Simulation summary

compound, case, theory, remark, energy of the pre-reaction complex relative to the gas-phase molecule and the bare glass [eV]
"a-SiC:H (42 at.% H, Si40C44H60)", "reaction Si-C + CH3OH → Si-OCH3 + H-C of one molecule with one Si-C bond, site: one bond selected for low TS energy, length: 1.88 Å, attacked Si neighbours: 4 C, leaving C neighbours: 4 Si, angles to the bond at C: 85°, 119°, 137°", r2SCAN+rVV10, not checked against measurements; the glass is a bond-switching model, -0.28
amorphous GeSe, "reaction Ge-Se + NH3 → Ge-NH2 + H-Se of one molecule with one Ge-Se bond, at one 2.4 Å bond picked as typical, with the attacked Ge bonded to 4 Se, and the leaving Se to 2 Ge at an angle of 98° to the bond", r2SCAN+rVV10, not checked against measurements; a learned potential made the glass; other bonds change too, 0.18